When SrO2 in Cmcm (+1% (001) biaxial strain) is calculated with r2SCAN+D3(BJ), the strain energy is 1.479 meV/atom and the mean in-plane normal stress in the tension-positive convention is 1.345 GPa.

When BeZn3Te4 in I-42m (-1% (001) biaxial strain) is calculated with WC, the strain energy is 1.470 meV/atom and the mean in-plane normal stress in the tension-positive convention is -0.784 GPa.

When CsMg4PAs2 in P4/mmm (-1% (100) biaxial strain) is calculated with PBEsol, the strain energy is 1.133 meV/atom and the mean in-plane normal stress in the tension-positive convention is -0.720 GPa.

We ran PBEsol on BaCa2SeO6 in R-3 (+1% (0001) biaxial strain) and found that its strain energy is 1.790 meV/atom and its mean in-plane normal stress in the tension-positive convention is 2.289 GPa.

When Mn2CoSn in F-43m (+1% biaxial strain in the (111) plane) is calculated with MACE-MPA-0 (machine-learned potential), the strain energy is 2.436 meV/atom and the mean in-plane normal stress in the tension-positive convention is 2.776 GPa.

We ran CAM-B3LYP on Ca2Au2AsP in P3m1 (+3.6% shear strain between [0001] and [11-20]) and found that its strain energy is 2.295 meV/atom and its shear component of the stress tensor is 0.917 GPa.

We ran r2SCAN on stannite-type Ag2ZnSnS4 (+1% (001) biaxial strain) and found that its strain energy is 0.832 meV/atom and its mean in-plane normal stress in the tension-positive convention is 0.577 GPa.

We ran r2SCAN on cubic BP (-2.4% [001] uniaxial strain) and found that its strain energy is 7.239 meV/atom and its uniaxial stress (tension positive) is -8.108 GPa.

We ran MACE-MPA-0 (machine-learned potential) on SrAl2Te4 in I422 (-0.75% (001) biaxial strain) and found that its strain energy is 0.522 meV/atom and its mean in-plane normal stress in the tension-positive convention is -0.330 GPa.

We ran r2SCAN+SOC on Li3MoO3F3 in R3 (+1% (0001) biaxial strain) and found that its strain energy is 0.928 meV/atom and its mean in-plane normal stress in the tension-positive convention is 1.435 GPa.

We ran r2SCAN+rVV10 on SnGe3Si6 in Imm2 (+1.5% (100) biaxial strain) and found that its strain energy is 5.815 meV/atom and its mean in-plane normal stress in the tension-positive convention is 2.770 GPa.

We ran r2SCAN on Zn3S2Te in I-4m2 (+3.6% (001) biaxial strain) and found that its strain energy is 13.86 meV/atom and its mean in-plane normal stress in the tension-positive convention is 2.712 GPa.

We ran rev-vdW-DF2 on Ga3AlAs2Sb2 in Pmm2 ((100)-plane biaxial strain: +1.6%, cell clamped out of plane) and found that its strain energy is 4.401 meV/atom and its mean in-plane normal stress in the tension-positive convention is 1.784 GPa.

When antiperovskite Sr3SnO in Pm-3m (-0.8% [001] uniaxial strain) is calculated with AM05, the strain energy is 0.472 meV/atom and the uniaxial stress (tension positive) is -0.681 GPa.

When rock-salt MgSe in Fm-3m (-2.25% uniaxial strain along [111]) is calculated with r2SCAN, the strain energy is 3.872 meV/atom and the uniaxial stress (tension positive) is -2.667 GPa.

We ran PBEsol+D3 on CsK4CuO2Se in P4/mmm (uniaxial strain ∥ [001]: +1.5%, transverse dimensions constant) and found that its strain energy is 1.157 meV/atom and its uniaxial stress (tension positive) is 0.893 GPa.

We ran CHGNet 0.3.0 (machine-learned potential) on TiO2-II in Pbcn (+1.8% shear strain between [001] and [100]) and found that its strain energy is 1.008 meV/atom and its shear component of the stress tensor is 1.672 GPa.

When cooperite (PtS) ([001]–[100] shear strain: +2.25%) is calculated with PET-OMat-S (machine-learned potential), the strain energy is 1.022 meV/atom and the shear component of the stress tensor is 0.742 GPa.

We ran r2SCAN on ilmenite-type ZnSnO3 in R-3 (+3% biaxial strain in the (0001) plane) and found that its strain energy is 23.14 meV/atom and its mean in-plane normal stress in the tension-positive convention is 10.55 GPa.

We ran r2SCAN on Mg8SeSTe6 in Pm (-2% [010] uniaxial strain) and found that its strain energy is 1.647 meV/atom and its uniaxial stress (tension positive) is -0.852 GPa.

We ran PET-MAD-S 1.6 (machine-learned potential) on ZnCdSn3O8 in Cm (+0.5% [010] uniaxial strain) and found that its strain energy is 0.217 meV/atom and its uniaxial stress (tension positive) is 1.112 GPa.

When ZnCdAt4 in P222_1 ([010]–[001] shear strain: +3.6%) is calculated with PBEsol, the strain energy is 1.517 meV/atom and the shear component of the stress tensor is 0.341 GPa.

We ran rVV10 on YTeBr in Pmmn (+2% biaxial strain in the (001) plane) and found that its strain energy is 7.067 meV/atom and its mean in-plane normal stress in the tension-positive convention is 1.557 GPa.

We ran LDA on Al3P2Sb in I-4m2 (-2% biaxial strain in the (001) plane) and found that its strain energy is 6.684 meV/atom and its mean in-plane normal stress in the tension-positive convention is -2.381 GPa.